[TM] NbCu3 in #225: volume per atom = 13 Å^3/atom
[WC] TiPt3 in #59, in the TiAu3 lattice (remark: doubtful: the average over energy may be far from the value at the Fermi level itself, and can even change the other way): DOS near EF (about ±0.2 eV) = 0.564 states/eV per atom